First-principles data

With HSE, we obtain for a missing O atom near the interface of noncrystalline Al2O3 with the β-Ga2O3(-201) surface (1.0 Å from interface 2 in a-Al2O3, coordinated by 3 Al) (remark: one site in one model; this method missed its lab check) an isotropic Al-27 hyperfine coupling of the atom with the most spin (charge state +1) of 234.9 MHz.
Calculations on O-vacancy defect near the interface of an amorphous Al2O3 film on amorphous InGaZnO4 (3.2 Å from interface 1 in a-Al2O3, coordinated by 4 Al) with HSE (remark: one site in one model; this method missed its lab check) yield an isotropic Al-27 hyperfine coupling of the atom with the most spin (charge state +1) of 182.1 MHz.
With HSE, we obtain for interstitial H near the interface of amorphous Al2O3 on amorphous SiO2 (4.9 Å into the amorphous Al2O3 from interface 2, bonded to 1 O at charge +1, bonded to 2 Al at charge -1) (remark: one site in one model; the H stays a proton, with its electrons on the stack's own atoms; this method missed its lab check) an isotropic Al-27 hyperfine coupling of the atom with the most spin (charge state 0) of 456.0 MHz.